| compound | symmetry | functional | average DOS within approximately ±0.4 eV of the Fermi level [states/eV per atom] |
|---|---|---|---|
| TaW2S4Se2 | Cm | rVV10 | 0.327 |